## Mn2Ga2AlIn in Amm2, #38
r²SCAN results
remark: doubtful
elastic Debye temperature: 338.3 K

## zirconium monosulfide in P4/nmm, #129, Pb(Zr) center, 1 in every 16 substituted
PBEsol results
substitution energy: 3.48 eV

## MnNiS4, P(S) center (next to 1 Mn and 2 Ni) in a sheet, 1 in every 24 substituted
r²SCAN results
substitution energy: 1.14 eV

## Ba2GeO2S2 (010) surface in P21/m, #11, 6.1 Å thick
HSE06 results
mean distance to the nearest neighbour: 2.116 Å
distance between the film's outermost nuclei: 4.512 Å
shortest distance between two atoms: 1.745 Å

## Ag2Al (100) surface in C2/m, #12, 19.8 Å thick
HSE06 results
theoretical band gap: 0.00 eV

## Fe3Co7Pd2 in Pmmm, #47, H(i)[0] center, 36-atom simulation cell
r²SCAN results
remark: doubtful: two programs disagree under PBEsol
largest spin moment on one atom: 3.090 μB

## Sc3InAl4N8 in Pm
DD-r²SCANH results
theoretical widest gap near the Fermi level: 4.493 eV
theoretical gap between filled and empty levels: 4.493 eV

## Sr2Au7Zn in P-4m2, neutral Au vacancy (site 2 of 5), 30-atom cell
HSE06 results
density of states within about 0.4 eV of the Fermi level: 0.321 states/eV per atom

## Y4Au3Zn in P4/mmm, #123
r²SCAN+SOC results
density of states within about 0.2 eV of the Fermi level: 0.550 states/eV per atom

## InAlS2Se in Cmc21, #36
HSE06+D3 results
lattice constant a: 3.839 Å
lattice constant b: 19.88 Å
lattice constant c: 6.184 Å
density: 4.010 g/cm³
mean distance to the nearest neighbour: 2.331 Å
mean spacing of the layers: 9.939 Å

## MgNi4O8 in R-3m, Se substituting for O (3-fold site), 1 in 16
PBEsol results
remark: not the ground state; doubtful: the moment doesn't fit the electron count, so bands are partly filled on this k-mesh
net spin moment of the cell: 3.823 μB
largest spin moment on one atom: 1.528 μB

## ZrNi2Si2 in I4/mmm, Fe substituting for Si, 1 in 10
HSE06 results
remark: doubtful: the cell isn't fully relaxed
density of states within about 0.4 eV of the Fermi level: 0.296 states/eV per atom
spin polarisation near the Fermi level: -6.26 %
net spin moment of the cell: 8.645 μB
largest spin moment on one atom: 3.273 μB

## Ti6Ga2O in Fm-3m, (111) surface, 9.3 Å film
r²SCAN results
surface energy: 2.36 J/m2

## HfNb2CN2 (110) surface in I4mm, #107, 4.4 Å thick
PBEsol results
density of states within about 0.2 eV of the Fermi level: 0.473 states/eV per atom

## Ti2W4CN5 in P3m1, Cl substituting for C, 1 in 4
MACE-MPA-0 (machine-learned potential) results
substitution energy: 2.44 eV

## Ti2W3C2N3 in P3m1, #156, F(C) center (next to 6 W), 1 in every 8 substituted
r²SCAN+rVV10 results
density of states within about 0.4 eV of the Fermi level: 0.374 states/eV per atom
spin polarisation near the Fermi level: -6.14 %
net spin moment of the cell: 5.538 μB
largest spin moment on one atom: 0.487 μB